Calculated properties

When the Cu_Pd× defect (next to 4 Cu and 8 Pd) in tetragonal Cu1 Nb1 Pd6 (P4/mmm) (32-atom cell, from the pure elements) is calculated with PET-OMat-S (machine-learned potential), the formation enthalpy is 0.09 eV.

We ran DFT-r2SCAN on the v_Pt× defect in triclinic platinum digermanide (P-1) (36-atom cell, Ge-rich) and found that its formation enthalpy is 2.06 eV.

We ran PBEsol+DMFT on the Al_Fe× defect in tetragonal Al8 Fe4 Lu1 (I4/mmm) (26-atom cell) and found that its maximum dynamically screened moment of a d shell in the paramagnetic state is 1.099 μ_B and its maximum instantaneous local moment of a d shell is 1.940 μ_B.

We ran DFT-PBEsol on the (10-10) surface of Nb3V3Pt2 (R32) (4.0 Å film) and found that its surface energy γ is 2.77 J/m2.